Computed values

With G0W0 from r2SCAN (with r2SCAN's spin-orbit coupling added), we obtain for Cs2SnBi2 (space group Ibam) a smallest direct bandgap in single-shot GW (G₀W₀) with spin–orbit effects of 0.88 eV and a calculated Eg,dir − Eg (G0W0+SOC) of 0.00 eV.
With r2SCAN meta-GGA, we obtain for Be2ThB2O7 (space group Pnma) a density of 6.35 g/cm³, a ΔE vs. competing phases of 28 meV per atom and a cohesive energy per atom of 6.91 eV/atom.
Calculations on InTeI (space group P21/c) with r2SCAN+rVV10, averaged at 300 K yield a direction-averaged hole mass of 1.12 m_0.
Calculations on KSrP (space group P-62m) with r2SCAN+rVV10 yield an average volume per atom of 30.9 Å³ per atom.
With G0W0 with spin-orbit coupling, we obtain for Ag1 Cs1 Te1 (space group Pmma, #51) a calculated E_gap of 2.79 eV.
Calculations on Ge1 O6 Pb1 Te1 (space group P312, #149) with r2SCAN+rVV10 yield an average volume per atom of 13.6 Å³ per atom.
Calculations on C1 F1 O3 Rb3 (space group R-3c, #167) with HSE06 hybrid DFT yield a calculated direct gap Eg^dir of 5.39 eV.
Calculations on Cu1 Ge1 P3 Si1 (space group Cc, #9) with r2SCAN+rVV10 yield a magnetic moment per atom of 0.00 Bohr magnetons per atom.